Computed values

Ni(CO)4 adsorbed on Ni-terminated δ-Ni2Si(100) (axes b < a < c) precovered with 22.9 Ni per nm², surface cell area 1.05 nm² by optB88-vdW//rev-vdW-DF2 (remark: the same calculation in rev-vdW-DF2 missed its lab check on clean surfaces; it may split as it lands) -> adsorption energy (negative if bound) -2.87 eV
acetic acid adsorbed on fluorinated wurtzite ZnO(0001), with 5.6 bridging F per nm², coverage 0.92 per nm², reacted: split into C2H3O2 (on Zn) and H (on F), 1 O-H bond opened by r²SCAN+rVV10 (remark: not checked against measurements; the slab has an unscreened polarization field; other products may be lower) -> reactive adsorption energy from the gas (negative if exothermic) -1.81 eV
HZO (HfZrO4) (Pc), titanium atom occupying a hafnium lattice site adjacent to a strontium atom occupying a hafnium lattice site (TiHf–SrHf), polar orthorhombic phase, Hf and Zr in alternate (001) planes, charge -2, atom: Sr with 8 O at 2.26 to 3.05 Å, part of the defect by r²SCAN ΔSCF (remark: such values missed their lab check, which had only other elements) -> core-level Sr 3d binding-energy shift (relative to Sr on Hf's site at charge -2) 0.17 eV, initial-state part of the Sr 3d shift (relative to Sr on Hf's site at charge -2) 0.17 eV, final-state (screening) part of the Sr 3d shift (relative to Sr on Hf's site at charge -2) 0.00 eV
potassium in place of an tantalum atom in amorphous Ta40W35Si25, site average by r²SCAN (remark: not checked against measurements; a learned potential made the glass; only 1 site gave a value; sites were chosen for an easy hop of the host's atom) -> binding energy to a neighbouring Ta vacancy (positive if they attract) 1.71 eV
hydroxylated monoclinic HfO2(-111), with 2.3 terminal OH and 2.3 bridging OH per nm², reaction O-H* + SnCl4 → O-SnCl3* + HCl (first ligand exchange), 1.31 nm² supercell by r²SCAN+rVV10 -> zero-point correction to the activation barrier (from the adsorbed state) -0.09 eV, zero-point correction to the transition-state energy (relative to the separated reactants) -0.06 eV, zero-point correction to the adsorption energy before reaction 0.04 eV, zero-point correction to the reaction energy (from the separated reactants to the separated products) -0.12 eV
vanadium nitride (VN) (P-6m2), vacancy-assisted silver migration, V-site substitutional–vacancy pair, vacancy also on the V site by optB86b-vdW on r²SCAN geometries (remark: not checked against measurements; a structure wasn't relaxed in its final electronic state) -> solute-vacancy binding energy (positive if they attract) 0.41 eV
diffusion of subsurface N toward the Cu(110) surface, from the preferred subsurface site in the top 2.15 Å to the preferred adsorption site, at 1.8 N atoms per nm² by BEEF-vdW on rescaled rev-vdW-DF2 geometries (remark: the same calculation in rev-vdW-DF2 missed its lab check; a host atom moved far off its site) -> overall barrier (without zero-point energy) 0.05 eV
0.25 ML O(hcp)/Ru(0001)-(2×2), C atom (in C8H20N2Si; bonded to 2 H, N and C; C-N 1.50 Å, C-C 1.52 Å; one of 2 alike) of reacted SiH2(NEt2)2 (split into C8H20N2Si (on O and Ru) and 2 × H (on Ru)), coverage = 0.57/nm2 by r²SCAN ΔSCF on r²SCAN+rVV10 geometries (remark: its lab check passed, but had no case like this; other products may be lower) -> core-level C 1s binding energy (from the Fermi level, calibrated to one measured line) 285.40 eV
bixbyite indium oxide, tellurium atom occupying an oxygen lattice site (TeO), total magnetic moment 1 μB for q = +3 and 0 μB for q = +2, metastable configuration at q = +2 by DD-r²SCAN (remark: it has rearranged away from the named sites; one charge is never the lowest (negative U); from an extrapolated curve; such barriers missed their lab check, and real ones can be far lower) -> classical capture barrier from the configuration-coordinate curves (electron capture at charge +3) 0.05 eV
tantalum disilicide (TaSi2) (P6_222), N at a vacancy trap on the Ta sublattice, N uptake from NH3 with H2 evolution, at a site bordered by 4 Si, counting the cost of creating the vacancy by moving one Ta to its elemental phase by PBEsol on rescaled r²SCAN geometries (remark: not checked against measurements) -> solution energy (without zero-point energy) 5.15 eV, solution energy (with zero-point energy from r2SCAN) 4.73 eV
amorphous SiO2 with 1.4 free OH per nm², reaction Si* + 4 Htfac(g) → Si vacancy holding 4 H + Si(tfac)4(g) (tfac = trifluoroacetylacetonate) at a top Si atom (originally bonded to 4 O), 1.45 nm² surface cell by RPBE//r²SCAN+rVV10 (remark: r2SCAN+rVV10 missed its lab check on which materials etch; a state may be metastable; another Si also takes a fifth neighbour, which the equation doesn't show; one patch of a glass that a learned potential made; the site is in a strained three-membered ring; the surface is metastable, as it has a lower form) -> overall reaction energy per atom removed 0.99 eV
α-alumina (R-3c), missing oxygen atom adjacent to a hafnium atom occupying an aluminum lattice site (VO–HfAl), lowest formation energy configuration for each q by DD-r²SCAN (remark: not checked against measurements) -> relaxation volume (charge +1, Fermi level at the valence band top) 6.5 Å³, relaxation volume (charge +1, Fermi level at the conduction band bottom) 14.5 Å³, slope of the formation energy with tensile biaxial strain in the (001) plane (charge +1, Fermi level at the valence band top) -141 meV/%, slope of the formation energy with tensile strain under uniaxial stress along [100] (charge +1, Fermi level at the valence band top, minimum over orientations) -54 meV/%, slope of the formation energy with tensile strain under uniaxial stress along [100] (charge +1, Fermi level at the valence band top, maximum over orientations) -46 meV/%
an extra Sb atom in amorphous Ni50Zr50, relaxed from the largest voids, mean over sites by r²SCAN (remark: this method missed its lab check; a learned potential made the glass; single hops understate the barrier to diffusion) -> barrier of the easiest single hop 0.95 eV
inward F diffusion step at the RuAl(110) surface terminated by Al and Ru, most weakly bound F adatom at a coverage of 5.3 atoms/nm² (4 per cell), the rest remaining adsorbed, from its most stable surface site to its most stable subsurface site within 2.15 Å of the surface by rev-vdW-DF2 (remark: not checked against measurements) -> overall barrier (without zero-point energy) 3.98 eV, zero-point correction to the barrier 0.01 eV, rate prefactor (300 °C) 9.9e+11 s⁻¹
β-Si3N4(0001) surface with 6.0 NH2 and 6.0 NH groups per nm², reacted atomic N (turned into NH (with H from the slab, on N)), coverage = 0.67/nm2 by r²SCAN on r²SCAN+rVV10 geometries (remark: other products may be lower) -> shift of the vacuum level by the adsorbate (relative to the adsorbate-free surface) 0.17 eV
amorphous In-Zn mixed oxide with a molar In-to-Zn ratio of 2:1, In atom (bonded to 5 O at 2.06 to 2.28 Å), quenched, defect-free, sample ID 5 by HSE06 on r²SCAN geometries (remark: such values missed their lab check, which had only other elements; a learned potential made the glass) -> quadrupole coupling C_Q of ¹¹⁵In -227 MHz
niobium disilicide (NbSi2) (P6_222), silver atom occupying a silicon lattice site (AgSi), chemical potentials bounded by the elemental phases or spontaneous vacancy formation, competing compounds not considered by optB86b-vdW on r²SCAN geometries (remark: not checked against measurements) -> solution energy (Nb-rich, Ag from bulk Ag) 1.25 eV, solution energy (Si-rich, Ag from bulk Ag) 2.05 eV
B-doped ZnO (P63mc, 1.39% of Zn sites substituted, 5.9×10²⁰ cm⁻³), periodic neutral impurities, r2SCAN lattice of the undoped host, spin-orbit coupling neglected by LAK on r²SCAN geometries (remark: not checked against measurements) -> Fermi level above the conduction band edge (undoped host with as many electrons in jellium) 0.836 eV
F-terminated Si(100)-(2×1), one F per dimer atom, etch step Cl(g) → Cl (on its neighbour Si), with none of the surface's bonds parted (the first reaction of Cl• near the Si-Si back bond of (*Si)2SiF2; once the site has reacted with 1 F2), 1.18 nm² surface cell by rev-vdW-DF2//r²SCAN+rVV10 (remark: not checked against measurements; the path was followed in a higher electronic state; without the halogen atom's spin-orbit coupling) -> reaction energy (from the separated reactants to the product) -1.58 eV
the reaction SiHOC(CF3)(CHC(CF3)(O))* → SiOC(CF3)(CHC(CF3)(O))* + H* on Rh(100) by rev-vdW-DF2 (remark: this method missed its lab check; further bonds break past the saddle) -> activation barrier from the adsorbed reactant 0.52 eV
cubic scandium oxide, missing oxygen atom adjacent to a magnesium atom occupying a scandium lattice site (VO–MgSc), charge +1, on the Sc site with 6 O at 2.08 to 2.16 Å, atom: Mg with 5 O at 2.00 to 2.11 Å, part of the defect by HSE06 ΔSCF on r²SCAN geometries (remark: such values missed their lab check, which had only other elements; the frozen core may make Mg's shifts 10 to 20% too large) -> core-level Mg 2p binding-energy shift (relative to Mg on Sc's site at charge -1) 0.46 eV
wz-ZnO:Na,Y with 16.7% Na and 16.7% Y as percentages of all cation sites, no applied stress, one SQS realization with cell contents Zn32Na8Y8O48 by r²SCAN (remark: not checked against measurements) -> lattice constant a 3.405 Å, lattice constant c 5.177 Å
MoO2Cl2 adsorbed at 6.5 CH3 nm⁻² precoverage on the Si-terminated tetragonal MoSi2(112) surface, surface cell area 1.24 nm² by r²SCAN+rVV10//rev-vdW-DF2 (remark: the same calculation in rev-vdW-DF2 missed its lab check on clean surfaces; the surface itself rearranges; the layer rearranges into a higher form than its reference, and a lower one may exist; it may split as it lands; the layer has a lower arrangement that the search missed; may include a further rebuilding of the surface) -> adsorption energy (negative if bound) -3.01 eV
chd(ads) → cyclo[CH2CHCHCHCHCH](ads) + H(ads) on CO-precovered Mo(110) (10.7 CO per nm²), 1.12 nm² cell, chd: 1,3-cyclohexadiene by harmonic transition-state theory on rev-vdW-DF2 (remark: this method missed its lab check on clean surfaces' barriers; may be too fast, as any rise to the separated fragments isn't counted) -> log10 of the forward rate constant in s⁻¹ (200 °C) 5.8, log10 of the forward rate constant in s⁻¹ (300 °C) 6.5, log10 of the forward rate constant in s⁻¹ (400 °C) 7.0